Calculated properties

CH2CH(CH2)O adsorbed on the Mo(110) surface
functional: rev-vdW-DF2
shortest C–Mo bond length between adsorbate and surface: 2.27 Å
shortest O–Mo bond length between adsorbate and surface: 2.12 Å
maximum C-H bond length within the adsorbate: 1.13 Å
d(C–C) in the adsorbate: 1.54 Å
length of the C–O bond in the adsorbed state: 1.50 Å